{"compound": "gaseous SiMe2(OtBu)", "system": "name: (tert-butoxo)dimethylsilicon", "method": "binary-encounter-Bethe (BEB) theory on Hartree-Fock orbitals with an ωB97M-V threshold", "remark": "not checked against measurements", "electron-impact ionization rate coefficient (Maxwellian electrons, kT = 2 eV) [m³/s]": 7.8e-16, "electron-impact ionization rate coefficient (Maxwellian electrons, kT = 3 eV) [m³/s]": 4.5e-15, "electron-impact ionization rate coefficient (Maxwellian electrons, kT = 5 eV) [m³/s]": 2.6e-14, "electron-impact ionization rate coefficient (Maxwellian electrons, kT = 10 eV) [m³/s]": 1.4e-13}
{"compound": "gaseous CHF2O", "system": "name: difluoromethoxy radical", "method": "binary-encounter-Bethe (BEB) theory on Hartree-Fock orbitals with an ωB97M-V threshold", "remark": "not checked against measurements", "electron-impact ionization rate coefficient (Maxwellian electrons, kT = 2 eV) [m³/s]": 8.8e-18, "electron-impact ionization rate coefficient (Maxwellian electrons, kT = 3 eV) [m³/s]": 1.5e-16, "electron-impact ionization rate coefficient (Maxwellian electrons, kT = 5 eV) [m³/s]": 1.9e-15, "electron-impact ionization rate coefficient (Maxwellian electrons, kT = 10 eV) [m³/s]": 1.7e-14}
{"compound": "gaseous Rh(allyl)(CO)2", "system": "name: (allyl)dicarbonylrhodium", "method": "binary-encounter-Bethe (BEB) theory on Hartree-Fock orbitals with an ωB97M-V threshold", "remark": "not checked against measurements; Hartree-Fock's electronic state may differ from DFT's", "electron-impact ionization rate coefficient (Maxwellian electrons, kT = 2 eV) [m³/s]": 8.7e-16, "electron-impact ionization rate coefficient (Maxwellian electrons, kT = 3 eV) [m³/s]": 5.1e-15, "electron-impact ionization rate coefficient (Maxwellian electrons, kT = 5 eV) [m³/s]": 2.7e-14, "electron-impact ionization rate coefficient (Maxwellian electrons, kT = 10 eV) [m³/s]": 1.3e-13}
{"compound": "gaseous GaMe3(SMe2)", "system": "name: (dimethyl sulfide)trimethylgallium", "method": "binary-encounter-Bethe (BEB) theory on Hartree-Fock orbitals with an ωB97M-V threshold", "remark": "not checked against measurements", "electron-impact ionization rate coefficient (Maxwellian electrons, kT = 2 eV) [m³/s]": 6.8e-16, "electron-impact ionization rate coefficient (Maxwellian electrons, kT = 3 eV) [m³/s]": 4.9e-15, "electron-impact ionization rate coefficient (Maxwellian electrons, kT = 5 eV) [m³/s]": 3e-14, "electron-impact ionization rate coefficient (Maxwellian electrons, kT = 10 eV) [m³/s]": 1.5e-13}
{"compound": "gaseous HfCp2(OH)2", "system": "name: bis(cyclopentadienyl)dihydroxohafnium", "method": "binary-encounter-Bethe (BEB) theory on Hartree-Fock orbitals with an ωB97M-V threshold", "remark": "not checked against measurements; Hartree-Fock's electronic state may differ from DFT's", "electron-impact ionization rate coefficient (Maxwellian electrons, kT = 2 eV) [m³/s]": 9.7e-16, "electron-impact ionization rate coefficient (Maxwellian electrons, kT = 3 eV) [m³/s]": 6.6e-15, "electron-impact ionization rate coefficient (Maxwellian electrons, kT = 5 eV) [m³/s]": 3.9e-14, "electron-impact ionization rate coefficient (Maxwellian electrons, kT = 10 eV) [m³/s]": 1.9e-13}
{"compound": "gaseous GaFCl2", "system": "name: dichlorofluorogallium", "method": "binary-encounter-Bethe (BEB) theory on Hartree-Fock orbitals with an ωB97M-V threshold", "remark": "not checked against measurements", "electron-impact ionization rate coefficient (Maxwellian electrons, kT = 2 eV) [m³/s]": 8e-17, "electron-impact ionization rate coefficient (Maxwellian electrons, kT = 3 eV) [m³/s]": 9.8e-16, "electron-impact ionization rate coefficient (Maxwellian electrons, kT = 5 eV) [m³/s]": 8.5e-15, "electron-impact ionization rate coefficient (Maxwellian electrons, kT = 10 eV) [m³/s]": 5.3e-14}
{"compound": "gaseous Si2H3", "system": "name: disilenyl radical", "method": "binary-encounter-Bethe (BEB) theory on Hartree-Fock orbitals with an ωB97M-V threshold", "remark": "not checked against measurements", "electron-impact ionization rate coefficient (Maxwellian electrons, kT = 2 eV) [m³/s]": 7.2e-16, "electron-impact ionization rate coefficient (Maxwellian electrons, kT = 3 eV) [m³/s]": 4.4e-15, "electron-impact ionization rate coefficient (Maxwellian electrons, kT = 5 eV) [m³/s]": 2.2e-14, "electron-impact ionization rate coefficient (Maxwellian electrons, kT = 10 eV) [m³/s]": 8.6e-14}
{"compound": "gaseous AlH2(NH3)", "system": "name: amminedihydridoaluminium", "method": "binary-encounter-Bethe (BEB) theory on Hartree-Fock orbitals with an ωB97M-V threshold", "remark": "not checked against measurements", "electron-impact ionization rate coefficient (Maxwellian electrons, kT = 2 eV) [m³/s]": 1.6e-15, "electron-impact ionization rate coefficient (Maxwellian electrons, kT = 3 eV) [m³/s]": 6.6e-15, "electron-impact ionization rate coefficient (Maxwellian electrons, kT = 5 eV) [m³/s]": 2.4e-14, "electron-impact ionization rate coefficient (Maxwellian electrons, kT = 10 eV) [m³/s]": 8.2e-14}
{"compound": "gaseous Ta(SH)5", "system": "name: pentakis(sulfanyl)tantalum", "method": "binary-encounter-Bethe (BEB) theory on Hartree-Fock orbitals with an ωB97M-V threshold", "remark": "not checked against measurements; Hartree-Fock's electronic state may differ from DFT's", "electron-impact ionization rate coefficient (Maxwellian electrons, kT = 2 eV) [m³/s]": 7.1e-16, "electron-impact ionization rate coefficient (Maxwellian electrons, kT = 3 eV) [m³/s]": 5.8e-15, "electron-impact ionization rate coefficient (Maxwellian electrons, kT = 5 eV) [m³/s]": 3.7e-14, "electron-impact ionization rate coefficient (Maxwellian electrons, kT = 10 eV) [m³/s]": 1.8e-13}
{"compound": "gaseous TaF2Cl2", "system": "name: dichlorodifluorotantalum", "method": "binary-encounter-Bethe (BEB) theory on Hartree-Fock orbitals with an ωB97M-V threshold", "remark": "not checked against measurements; Hartree-Fock's electronic state may differ from DFT's", "electron-impact ionization rate coefficient (Maxwellian electrons, kT = 2 eV) [m³/s]": 2.1e-16, "electron-impact ionization rate coefficient (Maxwellian electrons, kT = 3 eV) [m³/s]": 1.6e-15, "electron-impact ionization rate coefficient (Maxwellian electrons, kT = 5 eV) [m³/s]": 1.2e-14, "electron-impact ionization rate coefficient (Maxwellian electrons, kT = 10 eV) [m³/s]": 6.7e-14}
{"compound": "gaseous SeCl(NCO)", "system": "name: chloro(isocyanato)selenium", "method": "binary-encounter-Bethe (BEB) theory on Hartree-Fock orbitals with an ωB97M-V threshold", "remark": "not checked against measurements", "electron-impact ionization rate coefficient (Maxwellian electrons, kT = 2 eV) [m³/s]": 2.8e-16, "electron-impact ionization rate coefficient (Maxwellian electrons, kT = 3 eV) [m³/s]": 2.1e-15, "electron-impact ionization rate coefficient (Maxwellian electrons, kT = 5 eV) [m³/s]": 1.3e-14, "electron-impact ionization rate coefficient (Maxwellian electrons, kT = 10 eV) [m³/s]": 6.9e-14}
{"compound": "gaseous PtF", "system": "name: platinum monofluoride", "method": "binary-encounter-Bethe (BEB) theory on Hartree-Fock orbitals with an ωB97M-V threshold", "remark": "not checked against measurements; its ionization threshold is unsure; Hartree-Fock's electronic state may differ from DFT's", "electron-impact ionization rate coefficient (Maxwellian electrons, kT = 2 eV) [m³/s]": 1.6e-16, "electron-impact ionization rate coefficient (Maxwellian electrons, kT = 3 eV) [m³/s]": 1.4e-15, "electron-impact ionization rate coefficient (Maxwellian electrons, kT = 5 eV) [m³/s]": 9.5e-15, "electron-impact ionization rate coefficient (Maxwellian electrons, kT = 10 eV) [m³/s]": 4.9e-14}
{"compound": "gaseous CH2=CF", "system": "name: 1-fluorovinyl radical", "method": "binary-encounter-Bethe (BEB) theory on Hartree-Fock orbitals with an ωB97M-V threshold", "remark": "not checked against measurements; its ionization threshold is unsure", "electron-impact ionization rate coefficient (Maxwellian electrons, kT = 2 eV) [m³/s]": 8e-17, "electron-impact ionization rate coefficient (Maxwellian electrons, kT = 3 eV) [m³/s]": 6.9e-16, "electron-impact ionization rate coefficient (Maxwellian electrons, kT = 5 eV) [m³/s]": 4.9e-15, "electron-impact ionization rate coefficient (Maxwellian electrons, kT = 10 eV) [m³/s]": 2.8e-14}
{"compound": "gaseous SiMe2(NMe2)2", "system": "name: bis(dimethylamino)dimethylsilane", "method": "binary-encounter-Bethe (BEB) theory on Hartree-Fock orbitals with an ωB97M-V threshold", "remark": "not checked against measurements", "electron-impact ionization rate coefficient (Maxwellian electrons, kT = 2 eV) [m³/s]": 6.8e-16, "electron-impact ionization rate coefficient (Maxwellian electrons, kT = 3 eV) [m³/s]": 4.8e-15, "electron-impact ionization rate coefficient (Maxwellian electrons, kT = 5 eV) [m³/s]": 3e-14, "electron-impact ionization rate coefficient (Maxwellian electrons, kT = 10 eV) [m³/s]": 1.6e-13}
{"compound": "gaseous Ti(OMe)", "system": "name: methoxotitanium", "method": "binary-encounter-Bethe (BEB) theory on Hartree-Fock orbitals with an ωB97M-V threshold", "remark": "not checked against measurements; Hartree-Fock's electronic state may differ from DFT's; a ground state's spin is unsure", "electron-impact ionization rate coefficient (Maxwellian electrons, kT = 2 eV) [m³/s]": 1.7e-15, "electron-impact ionization rate coefficient (Maxwellian electrons, kT = 3 eV) [m³/s]": 6.6e-15, "electron-impact ionization rate coefficient (Maxwellian electrons, kT = 5 eV) [m³/s]": 2.4e-14, "electron-impact ionization rate coefficient (Maxwellian electrons, kT = 10 eV) [m³/s]": 8.4e-14}
{"compound": "gaseous Ir(NMe2)2", "system": "name: bis(dimethylamido)iridium", "method": "binary-encounter-Bethe (BEB) theory on Hartree-Fock orbitals with an ωB97M-V threshold", "remark": "not checked against measurements; its ionization threshold is unsure; Hartree-Fock's electronic state may differ from DFT's", "electron-impact ionization rate coefficient (Maxwellian electrons, kT = 2 eV) [m³/s]": 8.4e-16, "electron-impact ionization rate coefficient (Maxwellian electrons, kT = 3 eV) [m³/s]": 5.5e-15, "electron-impact ionization rate coefficient (Maxwellian electrons, kT = 5 eV) [m³/s]": 3.1e-14, "electron-impact ionization rate coefficient (Maxwellian electrons, kT = 10 eV) [m³/s]": 1.5e-13}
{"compound": "gaseous Ru(EtCp)Et(CO)", "system": "name: carbonyl(ethyl)(ethylcyclopentadienyl)ruthenium", "method": "binary-encounter-Bethe (BEB) theory on Hartree-Fock orbitals with an ωB97M-V threshold", "remark": "not checked against measurements; Hartree-Fock's electronic state may differ from DFT's", "electron-impact ionization rate coefficient (Maxwellian electrons, kT = 2 eV) [m³/s]": 1.1e-15, "electron-impact ionization rate coefficient (Maxwellian electrons, kT = 3 eV) [m³/s]": 7.2e-15, "electron-impact ionization rate coefficient (Maxwellian electrons, kT = 5 eV) [m³/s]": 4e-14, "electron-impact ionization rate coefficient (Maxwellian electrons, kT = 10 eV) [m³/s]": 2e-13}
{"compound": "gaseous RhF5", "system": "name: rhodium pentafluoride", "method": "binary-encounter-Bethe (BEB) theory on Hartree-Fock orbitals with an ωB97M-V threshold", "remark": "not checked against measurements; its ionization threshold is unsure; Hartree-Fock's electronic state may differ from DFT's", "electron-impact ionization rate coefficient (Maxwellian electrons, kT = 2 eV) [m³/s]": 8.8e-18, "electron-impact ionization rate coefficient (Maxwellian electrons, kT = 3 eV) [m³/s]": 1.8e-16, "electron-impact ionization rate coefficient (Maxwellian electrons, kT = 5 eV) [m³/s]": 2.6e-15, "electron-impact ionization rate coefficient (Maxwellian electrons, kT = 10 eV) [m³/s]": 2.6e-14}
{"compound": "gaseous SiMe2(NEt2)", "system": "name: (diethylamido)dimethylsilicon", "method": "binary-encounter-Bethe (BEB) theory on Hartree-Fock orbitals with an ωB97M-V threshold", "remark": "not checked against measurements", "electron-impact ionization rate coefficient (Maxwellian electrons, kT = 2 eV) [m³/s]": 1.2e-15, "electron-impact ionization rate coefficient (Maxwellian electrons, kT = 3 eV) [m³/s]": 6e-15, "electron-impact ionization rate coefficient (Maxwellian electrons, kT = 5 eV) [m³/s]": 3.2e-14, "electron-impact ionization rate coefficient (Maxwellian electrons, kT = 10 eV) [m³/s]": 1.5e-13}
{"compound": "gaseous SiF(NMe2)2", "system": "name: bis(dimethylamido)fluorosilicon", "method": "binary-encounter-Bethe (BEB) theory on Hartree-Fock orbitals with an ωB97M-V threshold", "remark": "not checked against measurements", "electron-impact ionization rate coefficient (Maxwellian electrons, kT = 2 eV) [m³/s]": 6.2e-16, "electron-impact ionization rate coefficient (Maxwellian electrons, kT = 3 eV) [m³/s]": 3.9e-15, "electron-impact ionization rate coefficient (Maxwellian electrons, kT = 5 eV) [m³/s]": 2.3e-14, "electron-impact ionization rate coefficient (Maxwellian electrons, kT = 10 eV) [m³/s]": 1.2e-13}
{"compound": "gaseous BMeBr", "system": "name: bromo(methyl)boron", "method": "binary-encounter-Bethe (BEB) theory on Hartree-Fock orbitals with an ωB97M-V threshold", "remark": "not checked against measurements", "electron-impact ionization rate coefficient (Maxwellian electrons, kT = 2 eV) [m³/s]": 4e-16, "electron-impact ionization rate coefficient (Maxwellian electrons, kT = 3 eV) [m³/s]": 2.6e-15, "electron-impact ionization rate coefficient (Maxwellian electrons, kT = 5 eV) [m³/s]": 1.4e-14, "electron-impact ionization rate coefficient (Maxwellian electrons, kT = 10 eV) [m³/s]": 6.8e-14}
{"compound": "gaseous Ir(C5Me5)", "system": "name: (pentamethylcyclopentadienyl)iridium", "method": "binary-encounter-Bethe (BEB) theory on Hartree-Fock orbitals with an ωB97M-V threshold", "remark": "not checked against measurements; Hartree-Fock's electronic state may differ from DFT's; a ground state's spin is unsure", "electron-impact ionization rate coefficient (Maxwellian electrons, kT = 2 eV) [m³/s]": 2.5e-15, "electron-impact ionization rate coefficient (Maxwellian electrons, kT = 3 eV) [m³/s]": 1.2e-14, "electron-impact ionization rate coefficient (Maxwellian electrons, kT = 5 eV) [m³/s]": 5.3e-14, "electron-impact ionization rate coefficient (Maxwellian electrons, kT = 10 eV) [m³/s]": 2.3e-13}
{"compound": "gaseous B(SiH3)2", "system": "name: bis(silyl)boron", "method": "binary-encounter-Bethe (BEB) theory on Hartree-Fock orbitals with an ωB97M-V threshold", "remark": "not checked against measurements", "electron-impact ionization rate coefficient (Maxwellian electrons, kT = 2 eV) [m³/s]": 5.6e-16, "electron-impact ionization rate coefficient (Maxwellian electrons, kT = 3 eV) [m³/s]": 3.4e-15, "electron-impact ionization rate coefficient (Maxwellian electrons, kT = 5 eV) [m³/s]": 1.9e-14, "electron-impact ionization rate coefficient (Maxwellian electrons, kT = 10 eV) [m³/s]": 8.9e-14}
{"compound": "gaseous Pd(OH)2", "system": "name: dihydroxopalladium", "method": "binary-encounter-Bethe (BEB) theory on Hartree-Fock orbitals with an ωB97M-V threshold", "remark": "not checked against measurements; its ionization threshold is unsure; Hartree-Fock's electronic state may differ from DFT's", "electron-impact ionization rate coefficient (Maxwellian electrons, kT = 2 eV) [m³/s]": 1e-16, "electron-impact ionization rate coefficient (Maxwellian electrons, kT = 3 eV) [m³/s]": 1e-15, "electron-impact ionization rate coefficient (Maxwellian electrons, kT = 5 eV) [m³/s]": 7.8e-15, "electron-impact ionization rate coefficient (Maxwellian electrons, kT = 10 eV) [m³/s]": 4.6e-14}
{"compound": "gaseous Ru(allyl)(CO)", "system": "name: (allyl)(carbonyl)ruthenium", "method": "binary-encounter-Bethe (BEB) theory on Hartree-Fock orbitals with an ωB97M-V threshold", "remark": "not checked against measurements; Hartree-Fock's electronic state may differ from DFT's", "electron-impact ionization rate coefficient (Maxwellian electrons, kT = 2 eV) [m³/s]": 7e-16, "electron-impact ionization rate coefficient (Maxwellian electrons, kT = 3 eV) [m³/s]": 4.5e-15, "electron-impact ionization rate coefficient (Maxwellian electrons, kT = 5 eV) [m³/s]": 2.4e-14, "electron-impact ionization rate coefficient (Maxwellian electrons, kT = 10 eV) [m³/s]": 1.1e-13}
{"compound": "gaseous Al(acac)3", "system": "name: tris(acetylacetonato)aluminium", "method": "binary-encounter-Bethe (BEB) theory on Hartree-Fock orbitals with an ωB97M-V threshold", "remark": "not checked against measurements", "electron-impact ionization rate coefficient (Maxwellian electrons, kT = 2 eV) [m³/s]": 1.3e-15, "electron-impact ionization rate coefficient (Maxwellian electrons, kT = 3 eV) [m³/s]": 8.8e-15, "electron-impact ionization rate coefficient (Maxwellian electrons, kT = 5 eV) [m³/s]": 5.3e-14, "electron-impact ionization rate coefficient (Maxwellian electrons, kT = 10 eV) [m³/s]": 2.8e-13}
{"compound": "gaseous BeBr2", "system": "name: beryllium dibromide", "method": "binary-encounter-Bethe (BEB) theory on Hartree-Fock orbitals with an ωB97M-V threshold", "remark": "not checked against measurements", "electron-impact ionization rate coefficient (Maxwellian electrons, kT = 2 eV) [m³/s]": 2.4e-16, "electron-impact ionization rate coefficient (Maxwellian electrons, kT = 3 eV) [m³/s]": 2.2e-15, "electron-impact ionization rate coefficient (Maxwellian electrons, kT = 5 eV) [m³/s]": 1.5e-14, "electron-impact ionization rate coefficient (Maxwellian electrons, kT = 10 eV) [m³/s]": 7.6e-14}
{"compound": "gaseous nacnac", "system": "name: the neutral radical of the N,N'-dimethyl-2,4-pentanediiminato ligand", "method": "binary-encounter-Bethe (BEB) theory on Hartree-Fock orbitals with an ωB97M-V threshold", "remark": "not checked against measurements", "electron-impact ionization rate coefficient (Maxwellian electrons, kT = 2 eV) [m³/s]": 5e-16, "electron-impact ionization rate coefficient (Maxwellian electrons, kT = 3 eV) [m³/s]": 3.6e-15, "electron-impact ionization rate coefficient (Maxwellian electrons, kT = 5 eV) [m³/s]": 2.4e-14, "electron-impact ionization rate coefficient (Maxwellian electrons, kT = 10 eV) [m³/s]": 1.3e-13}
{"compound": "gaseous Al(iPr)3", "system": "name: triisopropylaluminium", "method": "binary-encounter-Bethe (BEB) theory on Hartree-Fock orbitals with an ωB97M-V threshold", "remark": "not checked against measurements", "electron-impact ionization rate coefficient (Maxwellian electrons, kT = 2 eV) [m³/s]": 8.7e-16, "electron-impact ionization rate coefficient (Maxwellian electrons, kT = 3 eV) [m³/s]": 6.1e-15, "electron-impact ionization rate coefficient (Maxwellian electrons, kT = 5 eV) [m³/s]": 3.8e-14, "electron-impact ionization rate coefficient (Maxwellian electrons, kT = 10 eV) [m³/s]": 2e-13}
{"compound": "gaseous RuMeCl", "system": "name: chloro(methyl)ruthenium", "method": "binary-encounter-Bethe (BEB) theory on Hartree-Fock orbitals with an ωB97M-V threshold", "remark": "not checked against measurements; Hartree-Fock's electronic state may differ from DFT's; a ground state's spin is unsure", "electron-impact ionization rate coefficient (Maxwellian electrons, kT = 2 eV) [m³/s]": 2.8e-16, "electron-impact ionization rate coefficient (Maxwellian electrons, kT = 3 eV) [m³/s]": 2.3e-15, "electron-impact ionization rate coefficient (Maxwellian electrons, kT = 5 eV) [m³/s]": 1.5e-14, "electron-impact ionization rate coefficient (Maxwellian electrons, kT = 10 eV) [m³/s]": 7.9e-14}
{"compound": "gaseous Zr(NH2)(NMe2)2", "system": "name: amidobis(dimethylamido)zirconium", "method": "binary-encounter-Bethe (BEB) theory on Hartree-Fock orbitals with an ωB97M-V threshold", "remark": "not checked against measurements; Hartree-Fock's electronic state may differ from DFT's", "electron-impact ionization rate coefficient (Maxwellian electrons, kT = 2 eV) [m³/s]": 2.3e-15, "electron-impact ionization rate coefficient (Maxwellian electrons, kT = 3 eV) [m³/s]": 9.7e-15, "electron-impact ionization rate coefficient (Maxwellian electrons, kT = 5 eV) [m³/s]": 4.2e-14, "electron-impact ionization rate coefficient (Maxwellian electrons, kT = 10 eV) [m³/s]": 1.8e-13}
{"compound": "gaseous MoCl4(NEt2)", "system": "name: tetrachloro(diethylamido)molybdenum", "method": "binary-encounter-Bethe (BEB) theory on Hartree-Fock orbitals with an ωB97M-V threshold", "remark": "not checked against measurements; its ionization threshold is unsure; Hartree-Fock's electronic state may differ from DFT's", "electron-impact ionization rate coefficient (Maxwellian electrons, kT = 2 eV) [m³/s]": 5.5e-16, "electron-impact ionization rate coefficient (Maxwellian electrons, kT = 3 eV) [m³/s]": 4.8e-15, "electron-impact ionization rate coefficient (Maxwellian electrons, kT = 5 eV) [m³/s]": 3.4e-14, "electron-impact ionization rate coefficient (Maxwellian electrons, kT = 10 eV) [m³/s]": 1.9e-13}